Computed values

formula, symmetry, functional, remark, heat of formation [eV per atom]
MnRhSnTi, F-43m, RPA@r2SCAN, -, -0.52
SeTe3Zn4, Amm2, DFT-PBEsol, -, -0.45
SnAs2Se2Te2, R3m, DFT (LDA), doubtful: it includes the strain energy of another functional's geometry, -0.05
GaIr2Zr, I4/mmm, hybrid DFT (HSE06), -, -0.96
TaZr2W2Mo, Amm2, r2SCAN+SOC, -, 0.11
C6Nb5Zr, P4/mmm, DFT (r2SCAN), -, -0.75
IrMgZn2, Fm-3m, optB88-vdW, -, -0.22
Al3NbO7, Cmcm, r2SCAN+D3(BJ)-ATM, -, -2.84
AlGa4In2Sb7, Imm2, PET-OMAD-S+D3(BJ) (machine-learned potential), -, -0.03
CaAlF6, Fm-3m, TPSS, doubtful: it includes the strain energy of another functional's geometry, -3.20
Ta2Ru, P4/mmm, r2SCAN+SOC, doubtful: it includes the strain energy of another functional's geometry, -0.31
Co4HfSi4Zr, Cmmm, DFT (LDA), -, -0.89